r²SCAN predicts that GaCoPt₂ (space group #139) has a formation energy per atom of -0.44 eV per atom.